1. pristine Ta(110), surface Ta atom (bonded to 10 Ta, and to C and O of the adsorbate; 0.1 Å above the adsorbate-free surface's top heavy atom) beside intact adsorbed HCOOH, adsorbate coverage of 0.81 per nm²: r2SCAN on r2SCAN+rVV10 geometries Bader charge of Ta (ground state) 0.29 e, Bader charge of Ta (with the core hole, counting its charge) -0.42 e
2. W(NtBu)2(NMe2)2 adsorbed on amorphous Al2O3 with 7.2 F per nm², not dissociated, surface concentration 0.45E14 cm-2: ωB97M-V//r2SCAN+rVV10 (remark: not checked against measurements; one small patch, and a learned potential made the glass; the surface is metastable, as it has a lower form) adsorption energy (negative if bound) -2.38 eV
3. β-Ga₂O₃ [C2/m, #12], Hᵢ–S_O complex, O sublattice position coordinated by 3 Ga atoms, mean separation 1.91 Å, total spin magnetization 1 μB (charge state +2), 0 μB (charge state +1): r2SCAN (remark: one charge is never the lowest (negative U); the pair isn't bound at some charges; from an extrapolated curve; such barriers missed their lab check, and real ones can be far lower) Marcus capture barrier (electron capture at charge +2) 1.45 eV
4. amorphous 2:3:1 indium-gallium-zinc oxide, In atom (neighbours O at 2.11, 2.13, 2.14, 2.18 and 2.23 Å; nearest metal Ga at 2.95 Å; 4.95 Å from the defect) at an O vacancy with one H 2.3 Å away (charge 0; as H on metal; the missing O was bonded to 2 Ga and 1 Zn; the metals nearest to the vacant site are Ga at 1.6 Å, Zn at 2.6 Å, Ga at 2.9 Å, Zn at 3.4 Å and Ga at 3.4 Å): HSE06 on r2SCAN geometries (remark: not checked against measurements; a learned potential made the glass; this method's Ga and In couplings were 30 to 70% too small in two measured radicals; the isotropic part lacks core polarization; this form is never the stable one in HSE06) isotropic ¹¹⁵In hyperfine coupling 251 MHz, principal ¹¹⁵In hyperfine value (smallest in size) 246 MHz, principal ¹¹⁵In hyperfine value (middle in size) 246 MHz, principal ¹¹⁵In hyperfine value (largest in size) 260 MHz
5. CF₂ adsorbed on α-cristobalite SiO₂(101) with 4.9 NH₂ per nm², coverage 0.61 per nm², reacted: CH2NF2 (with NH2 from the surface, on Si): rev-vdW-DF2//r2SCAN+rVV10 (remark: not checked against measurements; the surface is metastable, as it has a lower form; other products may be lower) reactive adsorption energy from the gas (negative if exothermic) -2.00 eV
6. non-crystalline Ga-Zn oxide of metal composition Ga:Zn = 1:2, O atom (bonded to 1 Ga and 3 Zn; 3.30 Å from the defect) at an O vacancy holding one H (charge +1; as H on metal; the missing O was bonded to 2 Ga and 1 Zn; nearest metals Zn at 1.9 Å, Ga at 2.0 Å, Ga at 2.4 Å, Zn at 3.2 Å and Ga at 3.3 Å): r2SCAN (remark: not checked against measurements; a learned potential made the glass; without the cell's charged background, about 0.2 eV higher per unit of positive charge; with the core hole its sign may differ) initial-state O 1s binding-energy shift (relative to its element's mean in the defect-free film) 0.61 eV, initial-state O 1s binding-energy shift (relative to the same atom without the defect) -0.06 eV
7. H-covered Ru(0001) (θ = 1 ML, fcc sites), C atom (in a molecule with no bond to the surface; bonded to 3 C) of intact adsorbed benzaldehyde, adsorbate coverage of 0.99 per nm²: r2SCAN ΔSCF on r2SCAN+rVV10 geometries (remark: not checked against measurements; a charge-transfer final state, so the main line may lie higher) core-level C 1s binding-energy shift (relative to C bonded to 3 C in gaseous benzaldehyde, after adding the adsorbate-free surface's work function) -1.49 eV, final-state (screening) part of the C 1s shift (relative to C bonded to 3 C in gaseous benzaldehyde, after adding the adsorbate-free surface's work function) -1.80 eV
8. gaseous SiS2, name: silicon disulfide: binary-encounter-Bethe (BEB) theory on G0W0 levels//ωB97X-D3(BJ) (remark: not checked against measurements) total electron-impact ionization cross section at 100 eV 9.80 Å², total electron-impact ionization cross section at 200 eV 7.18 Å², total electron-impact ionization cross section at 500 eV 3.96 Å², total electron-impact ionization cross section at 1000 eV 2.34 Å²
9. reactant adduct in the vapor-phase ligand-exchange step IrH₂F₄ + AlH₃ → IrH₃F₃ + AlH₂F, doublet state: ωB97X-D3(BJ) Al-F distance (bond that the reaction forms) 1.82 Å, Al-F Mayer bond order (bond that the reaction forms) 0.63
10. diamond (C), O_C–B_C complex, charge 0, spin 1/2, about Cs symmetry, nucleus: C with 4 C at 1.53 to 1.55 Å, 2.32 Å from the atom with the most spin, mean of 2 alike: HSE06 principal ¹³C hyperfine value (smallest in size) 37.0 MHz, principal ¹³C hyperfine value (middle in size) 37.4 MHz, principal ¹³C hyperfine value (largest in size) 50.9 MHz, core-polarization part of the isotropic ¹³C hyperfine coupling -3.82 MHz
11. reaction Al(CH3CH(CH2)CH3)2(dmap)* → Al(CH3CH(CH2)CH3)2* + dmap* on Al-terminated Ni2Al3(10-11), dmap: 1-dimethylamino-2-propoxide: optB88-vdW//rev-vdW-DF2 (remark: this method puts whole depositions too far uphill) reaction energy (each species adsorbed separately) -0.20 eV
12. monoclinic HfO₂, La_Hf–In_Hf complex, charge -1, spin 1/2, about C1 symmetry, nucleus: Hf with 7 O at 2.05 to 2.21 Å, 2.18 Å from the atom with the most spin: HSE06 (remark: this charge is never the stable one; the isotropic part lacks core polarization) isotropic ¹⁷⁷Hf hyperfine coupling a -8.99 MHz, axial ¹⁷⁷Hf hyperfine coupling b (A∥ = a + 2b) -0.45 MHz
13. 4H-SiC [P63mc], Mg on Si's site next to N on C's site, 4H polytype, charge 0, spin 1/2, on the hexagonal site of C and the quasi-cubic site of Si, about C1 symmetry, nucleus: Si with 4 C at 1.85 to 1.88 Å, 1.85 Å from the atom with the most spin, mean of 2 alike: HSE06 (remark: the isotropic part lacks core polarization) isotropic ²⁹Si hyperfine coupling a 27.6 MHz, axial ²⁹Si hyperfine coupling b (A∥ = a + 2b) -0.71 MHz
14. β-Si3N4(0001) with 6.0 NH2 and 6.0 NH per nm², band of the N-H stretch of hydrogen-bonded NH2 bonded to Si (one mode per cell) at the reacting site after the step N-HfCl2(NH2)* + NH3 → N-HfCl(NH2)2* + HCl (earlier: HfCl4 binds at N-H and loses Cl as HCl, then NH3 replaces the grafted group's Cl with NH2, releasing HCl), 1.5 nm² cell: rev-vdW-DF2 (remark: not checked against measurements; the product may have lower forms) infrared intensity (per cell, field normal to the surface) 29 km/mol
15. vacant O site near the junction of HfO₂ with the (001) surface of Si, 6.5 Å into the amorphous HfO2 from interface 1, the upper (001) face of Si against HfO2, total charge 0, reaction: the O vacancy + H2 → 2 H on its cations: r2SCAN+rVV10 (remark: one path at one site in one model; the start was held apart, and is no minimum; the H2 is bound to the site; a doubtful saddle; no saddle lies above both ends; not checked against measurements) forward barrier 0.00 eV
16. Ru segregated to the coincidence interface between W(001) and TiN(001), solute on the most open W site, one per 0.80 nm², 8:9 cell match, 45° rotation, TiN strain -0.2% and -0.2%: r2SCAN (remark: not checked against measurements; an idealized interface, with no sites tried inside the TiN) segregation energy from a substitutional site in bulk W (negative if bound) -0.60 eV